1. beta-cadmium oxalate, T = 300 K: r2SCAN four-phonon share of heat-carrying phonon scattering in per cent 9, 100 × κ_C/(κ_P + κ_C) 6
2. CrNb3P6O24 (space group R3), T = 300 K: r2SCAN+U four-phonon share of heat-carrying phonon scattering in per cent 12, 100 × κ_C/(κ_P + κ_C) 33
3. Sm2C3N6 (space group C2/m), T = 600 K: r2SCAN four-phonon share of heat-carrying phonon scattering in per cent 14
4. CsAlF4·2H2O (space group C2/c), T = 300 K: r2SCAN four-phonon share of heat-carrying phonon scattering in per cent 11, 100 × κ_C/(κ_P + κ_C) 35
5. buetschliite (K2CaC2O6), T = 300 K: r2SCAN four-phonon share of heat-carrying phonon scattering in per cent 18, 100 × κ_C/(κ_P + κ_C) 15
6. insoluble anhydrite (calcium sulphate), T = 300 K: r2SCAN four-phonon share of heat-carrying phonon scattering in per cent 15, 100 × κ_C/(κ_P + κ_C) 4
7. Sn3W(PO4)6 (space group R3), at 300 K: r2SCAN four-phonon share of heat-carrying phonon scattering in per cent 15, 100 × κ_C/(κ_P + κ_C) 37
8. alpha-tribasic sodium phosphate, T = 300 K: r2SCAN four-phonon share of heat-carrying phonon scattering in per cent 35
9. RbFeS2O8 (space group P-3), T = 300 K: r2SCAN+U four-phonon share of heat-carrying phonon scattering in per cent 17, 100 × κ_C/(κ_P + κ_C) 11
10. TlTi2(PO4)3 (space group R-3c), at 300 K: r2SCAN four-phonon share of heat-carrying phonon scattering in per cent 7, 100 × κ_C/(κ_P + κ_C) 34
11. Tl3BO3 (thallium(I) orthoborate) (space group P63/m), T = 300 K: r2SCAN four-phonon share of heat-carrying phonon scattering in per cent 13, 100 × κ_C/(κ_P + κ_C) 18
12. PtSr2H6 (space group Cmce), T = 300 K: r2SCAN four-phonon share of heat-carrying phonon scattering in per cent 16, 100 × κ_C/(κ_P + κ_C) 9
13. SrMg3(CO3)4 (space group R32), at 600 K: r2SCAN four-phonon share of heat-carrying phonon scattering in per cent 32, 100 × κ_C/(κ_P + κ_C) 34
14. V4SrK2O12 (space group P4/nbm), T = 300 K: r2SCAN four-phonon share of heat-carrying phonon scattering in per cent 13, 100 × κ_C/(κ_P + κ_C) 33
15. Y2CoS2O14Te2 (space group P-1), T = 300 K: r2SCAN+U four-phonon share of heat-carrying phonon scattering in per cent 12, 100 × κ_C/(κ_P + κ_C) 16
16. GeO2 (germania) (space group I-4m2), T = 600 K: r2SCAN four-phonon share of heat-carrying phonon scattering in per cent 17, 100 × κ_C/(κ_P + κ_C) 7
17. Cu(HSeO3)2 (space group P21/c), at 300 K: r2SCAN+rVV10 four-phonon share of heat-carrying phonon scattering in per cent 13, 100 × κ_C/(κ_P + κ_C) 13
18. quadruple perovskite Fe4Cu3DyO12, T = 600 K: r2SCAN+U four-phonon share of heat-carrying phonon scattering in per cent 16, 100 × κ_C/(κ_P + κ_C) 40
19. PrSO5H (space group P21/c), T = 300 K: r2SCAN four-phonon share of heat-carrying phonon scattering in per cent 9, 100 × κ_C/(κ_P + κ_C) 13
20. FeVMoO7 (space group P-1), at 300 K: r2SCAN+U four-phonon share of heat-carrying phonon scattering in per cent 16, 100 × κ_C/(κ_P + κ_C) 25
21. Cu3La3Sb4 (space group I-43d), T = 300 K: r2SCAN four-phonon share of heat-carrying phonon scattering in per cent 7
22. MnHC2O3 (space group P21/c), T = 300 K: r2SCAN four-phonon share of heat-carrying phonon scattering in per cent 12, 100 × κ_C/(κ_P + κ_C) 17
23. Rh2(SO4)3 (rhodium(III) sulfate) (space group R-3), T = 300 K: r2SCAN four-phonon share of heat-carrying phonon scattering in per cent 18, 100 × κ_C/(κ_P + κ_C) 17
24. Fe2(SO4)3 (iron(III) sulfate) (space group R-3), T = 300 K: r2SCAN+U four-phonon share of heat-carrying phonon scattering in per cent 15, 100 × κ_C/(κ_P + κ_C) 30
25. CaMnTiP3O12 (space group Cc), T = 300 K: r2SCAN+U four-phonon share of heat-carrying phonon scattering in per cent 16, 100 × κ_C/(κ_P + κ_C) 51
26. K3HoP2O8 (space group P21/m), T = 600 K: r2SCAN four-phonon share of heat-carrying phonon scattering in per cent 17, 100 × κ_C/(κ_P + κ_C) 42
27. NaBS2O8 (space group P2/c), at 300 K: r2SCAN four-phonon share of heat-carrying phonon scattering in per cent 16, 100 × κ_C/(κ_P + κ_C) 19
28. Mo2Si4O7(PO4)4 (space group P-1), at 300 K: r2SCAN+U four-phonon share of heat-carrying phonon scattering in per cent 14, 100 × κ_C/(κ_P + κ_C) 30
29. Al2Bi2SrO7 (space group R32), T = 300 K: r2SCAN four-phonon share of heat-carrying phonon scattering in per cent 12, 100 × κ_C/(κ_P + κ_C) 10
30. AlNbO4 (aluminium niobate) (space group I41md), T = 300 K: r2SCAN four-phonon share of heat-carrying phonon scattering in per cent 18, 100 × κ_C/(κ_P + κ_C) 20
31. Ca2H3Br (space group P-3m1), T = 300 K: r2SCAN four-phonon share of heat-carrying phonon scattering in per cent 25, 100 × κ_C/(κ_P + κ_C) 15
32. KNa2YSi6O15 (space group Imma), at 300 K: r2SCAN four-phonon share of heat-carrying phonon scattering in per cent 24